{"formula": "Cl2 adsorbed on bare RuAl(110)", "case": "coverage 1.00 per nm², reacted: split into 2 × Cl (on Al and Ru), 1 Cl-Cl bond opened", "xc": "vdW-DF2", "shortest bond from adsorbate Cl to surface Ru [angstrom]": 2.63}
{"formula": "atomic chlorine on Ru(0001) precovered with a monolayer of H at fcc hollow sites", "case": "coverage 0.99 per nm²", "xc": "rev-vdW-DF2", "shortest bond from adsorbate Cl to surface Ru [angstrom]": 2.52}
{"formula": "MoCl5 on clean RuO2(110)", "case": "coverage 0.85 per nm², intact", "xc": "rev-vdW-DF2", "remark": "at best metastable, as a reacted form is lower in r2SCAN+rVV10", "shortest bond from adsorbate Cl to surface Ru [angstrom]": 2.41}